y-Y2Si2O7, uniaxially strained by -1% along [100] by DFT (PBE) -> computed bandgap 5.48 eV
ScGa5N6 (space group R3), lattice fixed to that of Ga5AlN6 by HSE06 hybrid DFT -> computed bandgap 3.94 eV
W2N (space group R-3m) by LAK -> computed bandgap 0.00 eV
GaIn3Se4 (space group Pm), uniaxially strained by -2.4% along [100] by HSE06@PBE -> computed bandgap 1.11 eV
Ti2Zr3Hf3O16 (space group C2) by PBE0 -> computed bandgap 5.79 eV
CuAu-ordered Ga2AsSb (space group P-4m2) by HSE06 hybrid DFT -> computed bandgap 0.47 eV [experimental value: GaAs0.5Sb0.5 (alloy, F-43m): band gap 0.81 eV]
ZnPdSr2Si6 (space group Cm) by DFT (PBE) -> computed bandgap 0.00 eV
Sn5S3Se7 (space group P3m1) by r2SCAN+D3(BJ) -> computed bandgap 0.97 eV
Hf2ScKO6 (space group Amm2) by optB86b-vdW -> computed bandgap 3.49 eV
W3TaS2Se6 (space group Pm), uniaxially strained by -1.5% along [001] by GFN1-xTB (tight binding) -> computed bandgap 0.00 eV
AlGaLi2O4 (space group C2/m), +1% biaxial strain parallel to (001) by DFT (PBEsol) -> computed bandgap 4.43 eV
Ga2SbBi (space group R3m), on the lattice of Al2SbBi by HSE06 hybrid DFT -> computed bandgap 0.00 eV
Ga2In2N3As (space group Pm), uniaxially strained by +0.75% along [100] by HSE06 hybrid DFT (remark: doubtful: the step to a band edge, which was taken from another method's bands, may not hold here) -> computed bandgap 0.00 eV
CuAu-ordered InCuS2, uniaxially strained by -2% along [100] by HSE03 -> computed bandgap 0.96 eV [experimental value: unstrained InCuS2 (I-42d): band gap 1.54 eV (direct)]
Zr2SrBaO6 (space group Fm-3m), +0.8% biaxial strain parallel to (111) by DFT (PBEsol) -> computed bandgap 3.09 eV
Ga2NP (space group R-3m) by r2SCAN+D3(BJ) -> computed bandgap 0.00 eV